According to PET-OMAD-S (machine-learned potential), Ba2GaIr (R3m) has a mean atomic volume of 36.9 Å^3/atom.

According to DFT-r2SCAN, a neutral Au vacancy in CaAu4Ag2 (I4/mmm) (28-atom cell) has an electronic density of states near the Fermi level (within about 0.4 eV) of 0.308 states/eV per atom.

According to DFT-r2SCAN, a (1 1 0) slab of RhTa2Zr2 (I4/mmm) (t_film = 9.4 Å) has an electron work function of 4.21 eV.

At the PET-OMAD-S (machine-learned potential) level, Cl substituting for S (next to 1 Ca and 3 Mo) in CaMo6S8 (R-3) (1 in 16) shows a ΔE_sub of -0.04 eV.

At the SCAN+rVV10 level, AlGaMgS3Te (P1) shows a formation enthalpy of -1.07 eV per atom.

According to DFT-PBEsol, a (1 0 0) slab of PdZn3 (I4/mmm) (t_film = 5.7 Å) has a surface energy γ of 1.39 J/m2.

According to r2SCAN+D4, a neutral vacancy on the nitrogen sublattice in C3N (Cmmm) (32-atom simulation cell) has a calculated gap between the highest occupied and lowest unoccupied levels of 0.040 eV.

According to DFT-r2SCAN, BrCsFeI2 (C2/m) has a calculated electronic band gap of 0.40 eV.